Simulation summary

With PBEsol with spin–orbit coupling + Boltzmann transport, we obtain for pristine, atomically flat Ir(332) surface of fcc Ir ((1×1) slab) (remark: the same calculation in r2SCAN missed its lab check) a diffuseness 1 - p of electron scattering (share of drift momentum lost, 0 if specular) of 0.749, an added resistivity times thickness per surface of a thick film (averaged over current directions) of 4.87 μΩ cm nm, an added resistivity times thickness per surface of a thick film (current along [1-10]) of 3.66 μΩ cm nm, an added resistivity times thickness per surface of a thick film (current along [11-3]) of 6.08 μΩ cm nm, a diffuseness 1 - p of electron scattering (share of drift momentum lost, 0 if specular) (before relaxation) of 0.728 and an added resistivity times thickness per surface of a thick film (if it were fully diffuse) of 6.50 μΩ cm nm.
With PBEsol + Boltzmann transport, we obtain for bcc Mo(100) roughened by 0.5 monolayer of its own atoms on random lattice sites (ensemble average over 2 supercells, each 159 Å² in surface area) (remark: the same calculation in r2SCAN missed its lab check; the bare face reconstructs in this cell) a diffuseness 1 - p of electron scattering (share of drift momentum lost, 0 if specular) of 0.809 and an added resistivity times thickness per surface of a thick film of 9.91 μΩ cm nm.
With LAK + Boltzmann transport, we obtain for fcc Cu(110) roughened by a half-monolayer strip of its own atoms between two straight steps (terrace width of about 14.3 Å, 72 Å² surface unit cell) (remark: the same calculation in r2SCAN missed its lab check) a diffuseness 1 - p of electron scattering (share of drift momentum lost, 0 if specular) of 0.231, an added resistivity times thickness per surface of a thick film (averaged over current directions) of 3.04 μΩ cm nm, an added resistivity times thickness per surface of a thick film (current along [1-10], parallel to the steps) of 0.83 μΩ cm nm and an added resistivity times thickness per surface of a thick film (current along [001], across the steps) of 5.25 μΩ cm nm.
With r2SCAN + Boltzmann transport, we obtain for Ta adsorbed on the Al-terminated (110) surface of θ-CuAl$_2$ (one atom per cell) (cut with its top layer 1.35 Å above the next (Al) layer, termination variant 1, 163 Å² surface cell) (remark: this method missed its lab check on pure metals) a diffuseness 1 - p of electron scattering (share of drift momentum lost, 0 if specular) of 0.617, an added resistivity times thickness per surface of a thick film (averaged over current directions) of 8.08 μΩ cm nm, an added resistivity times thickness per surface of a thick film (current along [001]) of 6.99 μΩ cm nm, an added resistivity times thickness per surface of a thick film (current along [1-10]) of 9.18 μΩ cm nm, a diffuse-scattering cross-section per defect of 37.6 Å² and a rise in resistivity times thickness over the clean surface's, scaled to one defect per nm² of 4.92 μΩ cm nm.
Calculations on hcp Ru(11$\bar{2}$0) after random deposition of 3.8 O atoms per nm² and a subsequent anneal (ensemble average over 2 supercells, each 80 Å² in surface area) with LAK + Boltzmann transport (remark: the same calculation in r2SCAN missed its lab check) yield a diffuseness 1 - p of electron scattering (share of drift momentum lost, 0 if specular) of 0.743, an added resistivity times thickness per surface of a thick film (averaged over current directions) of 5.70 μΩ cm nm, an added resistivity times thickness per surface of a thick film (current along [0001]) of 3.06 μΩ cm nm and an added resistivity times thickness per surface of a thick film (current along [1-100]) of 8.34 μΩ cm nm.
With PBEsol + Boltzmann transport, we obtain for fcc rhodium (110) surface with one adsorbed chlorine atom per cell (surface area per cell: 123 Å²) (remark: the same calculation in r2SCAN missed its lab check) a diffuseness 1 - p of electron scattering (share of drift momentum lost, 0 if specular) of 0.558, an added resistivity times thickness per surface of a thick film (averaged over current directions) of 3.34 μΩ cm nm, an added resistivity times thickness per surface of a thick film (current along [1-10]) of 2.54 μΩ cm nm, an added resistivity times thickness per surface of a thick film (current along [001]) of 4.14 μΩ cm nm, a diffuse-scattering cross-section per defect of 9.4 Å² and a rise in resistivity times thickness over the clean surface's, scaled to one defect per nm² of 0.57 μΩ cm nm.